First-principles data

* dehydrated surface of amorphous SiO₂ bearing strained, exposed Si centers and 1.4 free OH groups per square nanometer, reaction [C4H9S]* + Ru(tmm)(CO)3 → [C4H9S]Ru(tmm)(CO)2* + CO (Ru(tmm)(CO)3 = tricarbonyl(trimethylenemethane)ruthenium) at a full inhibitor layer of butanethiol (bound by BuSH → C4H9S* + H*; 0.7 per nm²), 1.45 nm² slab cell, gas phase at 10 Pa: transition-state theory on r²SCAN+rVV10 (remark: not checked against measurements; an unconfirmed saddle; one patch of a glass that a learned potential made; the slab has a lower form; with estimated vibrations) log10(net TOF / s⁻¹) at 150 °C, without competing reactions -15.0, log10(net TOF / s⁻¹) at 250 °C, without competing reactions -12.3, log10(net TOF / s⁻¹) at 350 °C, without competing reactions -10.5
* pristine (100) surface of TiN, reaction Mo(CO)6 → Mo(CO)5* + CO* at a full inhibitor layer of hexanethiol (bound by HexSH → C6H13S* + ½ H2; 5.6 per nm²), less one molecule per cell,, 1.78 nm² slab cell, gas phase at 10 Pa: transition-state theory on r²SCAN+rVV10 (remark: not checked against measurements; from a constrained structure, not a true saddle; the final products' energy is unknown; with estimated vibrations) log10(net TOF / s⁻¹) at 150 °C, without competing reactions -69.5, log10(net TOF / s⁻¹) at 250 °C, without competing reactions -56.6, log10(net TOF / s⁻¹) at 350 °C, without competing reactions -47.8
* a-Si₃N₄ with 4.3 NH₂/nm² and 4.3 NH/nm², reaction N-H* + Mn(iPr-amd)2 → N-Mn(iPr-amd)* + HiPr-amd (Mn(iPr-amd)2 = bis(N,N'-diisopropylacetamidinato)manganese), 2.33 nm² slab cell, gas phase at 10 Pa: transition-state theory on r²SCAN+rVV10 (remark: this method missed its lab check on sticking probabilities; a higher saddle may lie on the way; its edge-sharing tetrahedra may be unusually reactive; one patch of a glass that a learned potential made; the adsorbed molecule has a nearly broken bond; the slab has a lower form) log10(net TOF / s⁻¹) at 150 °C, without competing reactions 2.9, log10(net TOF / s⁻¹) at 250 °C, without competing reactions 2.8, log10(net TOF / s⁻¹) at 350 °C, without competing reactions 2.7, log10(net TOF / s⁻¹) at 450 °C, without competing reactions 2.6
* bare Cu(111), reaction [C4H9S]* + Si(OH)(OtBu)3 → OH* + [C4H9S]Si(OtBu)3 (Si(OH)(OtBu)3 = tris(tert-butoxy)(hydroxy)silane) at a full inhibitor layer of butanethiol (bound by BuSH → C4H9S* + ½ H2; 6.1 per nm²), 1.48 nm² cell, gas at 10 Pa: transition-state theory on optB88-vdW//r²SCAN+rVV10 (remark: not checked against measurements; a surface atom is drawn up, over an unknown barrier; an inhibitor lifts off the surface, over an unknown barrier; from a constrained structure, not a true saddle; the final products' energy is unknown; with estimated vibrations) log10(net TOF / s⁻¹) at 150 °C, without competing reactions -43.3, log10(net TOF / s⁻¹) at 250 °C, without competing reactions -35.3, log10(net TOF / s⁻¹) at 350 °C, without competing reactions -29.9
* clean tungsten (110) surface, reaction MoCl5 → MoCl4* + Cl* at a full inhibitor layer of benzoic acid (bound by PhCOOH → C7H5O2* + ½ H2; 2.0 per nm²), less one molecule per cell,, 1.48 nm² slab cell, gas phase at 10 Pa: transition-state theory on rev-vdW-DF2//r²SCAN+rVV10 (remark: not checked against measurements; from a constrained structure, not a true saddle; the product can fall back, so it assumes a further step that takes 1 s; with estimated vibrations) log10(net TOF / s⁻¹) at 250 °C, without competing reactions 1.9, log10(net TOF / s⁻¹) at 400 °C, without competing reactions 1.6, log10(net TOF / s⁻¹) at 550 °C, without competing reactions 1.5
* a-Al₂O₃ (7.2 OH/nm²), reaction O-H* + ZnEt2 → O-ZnEt* + C2H6 (ZnEt2 = diethylzinc) at a full inhibitor layer of aniline (bound by aniline + OH* → C6H6N* + H2O; 4.5 per nm²), 1.11 nm² slab cell, gas phase at 10 Pa: transition-state theory on r²SCAN+rVV10 (remark: not checked against measurements; one patch of a glass that a learned potential made; the slab has a lower form; with estimated vibrations) log10(net TOF / s⁻¹) at 150 °C, without competing reactions -17.1, log10(net TOF / s⁻¹) at 250 °C, without competing reactions -14.1, log10(net TOF / s⁻¹) at 350 °C, without competing reactions -12.0
* aminated (001) surface of monoclinic HfO₂ with bridging NH₂ and OH densities of 3.8 and 3.8 nm⁻², respectively, reaction O-H* + MoO2Cl2 → O-MoO2Cl* + HCl, 1.06 nm² slab cell, gas phase at 10 Pa: transition-state theory on r²SCAN+rVV10 (remark: this method missed its lab check on sticking probabilities; a lower path may exist; the adsorbed product is no minimum; the products lie above the transition state; the saddle may be that of another motion; the slab has a lower form; with estimated vibrations) log10(net TOF / s⁻¹) at 150 °C, without competing reactions -1.2, log10(net TOF / s⁻¹) at 250 °C, without competing reactions 1.5, log10(net TOF / s⁻¹) at 350 °C, without competing reactions 3.3, log10(net TOF / s⁻¹) at 450 °C, without competing reactions 3.4
* bare Ru(0001), reaction TiBr4 → TiBr3* + Br* at a full inhibitor layer of aniline (bound by aniline → C6H6N* + ½ H2; 1.9 per nm²), less one molecule per cell,, 1.57 nm² cell, gas at 10 Pa: transition-state theory on r²SCAN+rVV10 (remark: not checked against measurements; from a constrained structure, not a true saddle; other bonds change too; with estimated vibrations) log10(net TOF / s⁻¹) at 250 °C, without competing reactions 4.1, log10(net TOF / s⁻¹) at 400 °C, without competing reactions 4.0, log10(net TOF / s⁻¹) at 550 °C, without competing reactions 4.0
* hydroxylated monoclinic ZrO₂ (1̄11) surface with a bridging OH density of 4.5 nm⁻², reaction O-H* + Ru(EtCp)(dmpd) → O-Ru(dmpd)* + EtCpH (Ru(EtCp)(dmpd) = (2,4-dimethylpentadienyl)(ethylcyclopentadienyl)ruthenium), 1.33 nm² slab cell, gas phase at 10 Pa: transition-state theory on ωB97M-V//r²SCAN+rVV10 (remark: r2SCAN+rVV10 missed its lab check on sticking probabilities; crowded by its periodic images) log10(net TOF / s⁻¹) at 150 °C, without competing reactions -17.7, log10(net TOF / s⁻¹) at 250 °C, without competing reactions -13.4, log10(net TOF / s⁻¹) at 350 °C, without competing reactions -10.5, log10(net TOF / s⁻¹) at 450 °C, without competing reactions -8.8
* clean molybdenum (110) surface, reaction [C4H9S]* + Si(OH)(OtBu)3 → OH* + [C4H9S]Si(OtBu)3 (Si(OH)(OtBu)3 = tris(tert-butoxy)(hydroxy)silane) at a full inhibitor layer of butanethiol (bound by BuSH → C4H9S* + ½ H2; 5.9 per nm²), 1.54 nm² slab cell, gas phase at 10 Pa: transition-state theory on optB88-vdW//r²SCAN+rVV10 (remark: not checked against measurements; a surface atom is drawn up, over an unknown barrier; an inhibitor lifts off the surface, over an unknown barrier; from a constrained structure, not a true saddle; the final products' energy is unknown; with estimated vibrations) log10(net TOF / s⁻¹) at 150 °C, without competing reactions -97.1, log10(net TOF / s⁻¹) at 250 °C, without competing reactions -79.3, log10(net TOF / s⁻¹) at 350 °C, without competing reactions -67.1